{"compound": "single Mg atom on free-standing monolayer 1H-TaS2 with a single Ta vacancy", "method": "r²SCAN+rVV10 on rev-vdW-DF2 geometries", "remark": "this method missed its lab check; noisy, as this method makes the sheet falsely magnetic", "binding energy (at its deepest site, against the free atom, positive if bound) [eV]": 5.55, "energy relative to an adatom on the pristine sheet (at its deepest site) [eV]": -2.88}
{"compound": "Cu", "space_group": "Fm-3m, No. 225", "system": "interstitial C-C pair, supercell of 108 sites, d(C–C) = 4.38 Å, no host neighbors in common, CN(C–Cu) = 6 each", "method": "PBEsol on rescaled r²SCAN geometries", "remark": "not checked against measurements; may not be converged with the k-mesh", "binding energy (positive if they attract) [eV]": 0.027}
{"compound": "one V atom on freestanding single-layer h-BN with an isolated N monovacancy", "method": "rev-vdW-DF2 on r²SCAN+rVV10 geometries", "remark": "the same calculation in r2SCAN+rVV10 missed its lab check; a lower state that displaces an atom of the sheet isn't counted", "binding energy (at its deepest site, against the free atom, positive if bound) [eV]": 2.84, "energy relative to an adatom on the pristine sheet (at its deepest site) [eV]": -2.07}
{"compound": "one Sn atom on a free-standing 1H-MoS2 sheet missing one complete MoS_6 trigonal prism", "method": "rev-vdW-DF2 on r²SCAN+rVV10 geometries", "remark": "the same calculation in r2SCAN+rVV10 missed its lab check; the empty opening is metastable", "binding energy (at its deepest site, against the free atom, positive if bound) [eV]": 7.45, "energy relative to an adatom on the pristine sheet (at its deepest site) [eV]": -6.24}